Crystal & Space group & Theory & Density of states N(E) averaged over approximately E$_{F}$ ± 0.4 eV [states/eV per atom] \\
\hline
Co3Ni2Si10 & Immm & DFT-PBE & 0.219 \\